Computed values

- tetragonal CeRu4Sn6 (I-42m, tetragonal): r2SCAN total magnetic moment per atom 0.0 μB/atom
- orthorhombic Ba5Ca6 (Immm, orthorhombic): r2SCAN total magnetic moment per atom 0.0 μB/atom
- monoclinic MnCrF4 (P21/c, monoclinic): r2SCAN+U total magnetic moment per atom 0.0 μB/atom
- ZrTiCu2 (Fm-3m): r2SCAN total magnetic moment per atom 0.5 μB/atom
- hexagonal Rb2USi3O9 (P63/m, hexagonal): r2SCAN+U total magnetic moment per atom 0.0 μB/atom
- monoclinic C8H4Cu3IN8 (C2/m, monoclinic): r2SCAN+rVV10 total magnetic moment per atom 0.0 μB/atom
- tetragonal ZrMnPd14 (P4/mmm, tetragonal): r2SCAN total magnetic moment per atom 0.4 μB/atom
- monoclinic Na2PbReCl8 (P2/m, monoclinic): r2SCAN+rVV10 total magnetic moment per atom 0.0 μB/atom
- hexagonal Ni7P4 (P-6m2, hexagonal): r2SCAN total magnetic moment per atom 0.0 μB/atom
- rhombohedral Hf3Fe8Ir (R3m, rhombohedral): r2SCAN total magnetic moment per atom 1.5 μB/atom
- hexagonal yttrium monotelluride (P-6m2, hexagonal): r2SCAN+rVV10 total magnetic moment per atom 0.4 μB/atom
- trigonal PbScPuO6 (P-31c, trigonal): r2SCAN total magnetic moment per atom 0.0 μB/atom
- orthorhombic Co2MnO6 (Cmce, orthorhombic): r2SCAN+U+rVV10 total magnetic moment per atom 0.3 μB/atom
- monoclinic Pd8CuAg2 (C2/m, monoclinic): r2SCAN total magnetic moment per atom 0.1 μB/atom
- orthorhombic Mg2FeO2(BO3) (Pbam, orthorhombic): r2SCAN+U total magnetic moment per atom 0.0 μB/atom
- tetragonal Ti10CoAs5 (I422, tetragonal): r2SCAN total magnetic moment per atom 0.0 μB/atom